RbGdZnS₃ in No. 63 / r2SCAN+rVV10 / Rb 4p orbital occupancy per atom: 6.0 / mean energy of the filled rubidium 4p states measured from the valence band edge: -9.93 eV / Gd 5d orbital occupancy per atom: 1.9 / Gd 4f orbital occupancy per atom: 7.1 / mean energy of the filled gadolinium 4f states measured from the valence band edge: -3.77 eV / Zn 3d orbital occupancy per atom: 10
Cs₂Zn₃SnAs₄ in No. 21 / r2SCAN+rVV10 / Cs 5p orbital occupancy per atom: 6.0 / mean energy of the filled cesium 5p states measured from the valence band edge: -9.20 eV / Zn 3d orbital occupancy per atom: 10 / mean energy of the filled zinc 3d states measured from the valence band edge: -7.22 eV / Sn 5s orbital occupancy per atom: 1.3 / mean energy of the filled tin 5s states measured from the valence band edge: -8.49 eV
Na2TlNiO4 in P2/m / r2SCAN+U / Tl 6s orbital occupancy per atom: 0.8 / Tl 6s-band center vs. E_F (occupied states): -5.56 eV / Tl 6p orbital occupancy per atom: 0.7 / Tl 6p-band center vs. E_F (occupied states): -3.35 eV / Ni 3d orbital occupancy per atom: 8.1 / Ni 3d-band center vs. E_F (occupied states): -3.37 eV
Ta₆W₅Rh in No. 71 / r2SCAN / Ta 5d orbital occupancy per atom: 3.9 / Ta 5d-band center vs. E_F (occupied states): -2.45 eV / W 5d orbital occupancy per atom: 5.0 / W 5d-band center vs. E_F (occupied states): -2.21 eV / Rh 4d orbital occupancy per atom: 8.1 / Rh 4d-band center vs. E_F (occupied states): -3.49 eV
Tl3Ce3InS8 in R-3m / r2SCAN+rVV10 / In 5s orbital occupancy per atom: 0.9 / In 5s-band center vs. E_F (occupied states): -6.39 eV / In 5p orbital occupancy per atom: 1.5 / S 3p orbital occupancy per atom: 4.6 / S 3p-band center vs. E_F (occupied states): -2.57 eV
Rb₂CeO₃ in No. 12 / r2SCAN / O 2p orbital occupancy per atom: 4.9 / mean energy of the filled oxygen 2p states measured from the valence band edge: -0.98 eV
Ir(SH)Se in P3m1 / r2SCAN+rVV10 / Ir 5d orbital occupancy per atom: 7.7 / mean energy of the filled iridium 5d states measured from the valence band edge: -2.57 eV / H 1s orbital occupancy per atom: 0.6 / mean energy of the filled hydrogen 1s states measured from the valence band edge: -6.33 eV / Se 4p orbital occupancy per atom: 4.4 / mean energy of the filled selenium 4p states measured from the valence band edge: -2.95 eV
CaYbZn4 in Imm2 / r2SCAN / Yb 5d orbital occupancy per atom: 2.7 / Yb 5d-band center vs. E_F (occupied states): -2.52 eV / Yb 4f orbital occupancy per atom: 13.8 / Yb 4f-band center vs. E_F (occupied states): -0.35 eV / Zn 3d orbital occupancy per atom: 10 / Zn 3d-band center vs. E_F (occupied states): -7.34 eV
C₈H₁₈N₄O₃ in No. 15 / r2SCAN+rVV10 / N 2p orbital occupancy per atom: 3.5 / mean energy of the filled nitrogen 2p states measured from the valence band edge: -4.61 eV
NpOS in No. 129 / r2SCAN / Np 6d orbital occupancy per atom: 1.6 / Np 6d-band center vs. E_F (occupied states): -4.21 eV / Np 5f orbital occupancy per atom: 3.8 / Np 5f-band center vs. E_F (occupied states): -1.28 eV / O 2p orbital occupancy per atom: 4.6 / O 2p-band center vs. E_F (occupied states): -4.65 eV
ScNb₂Ga₄ in No. 139 / r2SCAN / Sc 3d orbital occupancy per atom: 1.8 / Sc 3d-band center vs. E_F (occupied states): -1.51 eV / Nb 4d orbital occupancy per atom: 4.4 / Nb 4d-band center vs. E_F (occupied states): -2.05 eV / Ga 4s orbital occupancy per atom: 1.0 / Ga 4s-band center vs. E_F (occupied states): -6.89 eV
ScCu₂Zn₂ in No. 11 / r2SCAN / Sc 3d orbital occupancy per atom: 2.1 / Sc 3d-band center vs. E_F (occupied states): -2.02 eV / Cu 3d orbital occupancy per atom: 9.7 / Cu 3d-band center vs. E_F (occupied states): -3.39 eV / Zn 3d orbital occupancy per atom: 10 / Zn 3d-band center vs. E_F (occupied states): -7.33 eV